- the reaction 1/2 [Cu(iPr-amd)]2(g) + 1/2 [Al(N(CH3)2)3]2(g) + 1/2 H2(g) → Cu(s) + Al(N(CH3)2)2(iPr-amd)(g) + HN(CH3)2(g), iPr-amd: N,N'-diisopropylacetamidinate: rev-vdW-DF2 (remark: this method missed its lab check, putting depositions too far uphill) electronic energy of reaction -0.74 eV, Gibbs reaction energy at 200 °C, all gases at 1 bar each -1.38 eV, Gibbs reaction energy at 300 °C, all gases at 1 bar each -1.52 eV, Gibbs reaction energy at 400 °C, all gases at 1 bar each -1.66 eV